Computed values

Crystal & Case & Functional & d$_{min}$(O_ads···Ge_surf), nonbonded [Å] & Largest Δr(O–H) upon adsorption [Å] & Largest Δr(C–O) upon adsorption [Å] & Largest Δr(C–H) upon adsorption [Å] \\
\hline
MeOH adsorbed on bare Ge(111), with adatoms and rest atoms (2×2) & coverage 0.60 per nm², intact & r2SCAN+rVV10 & 2.62 & 0.013 & 0.008 & -0.003 \\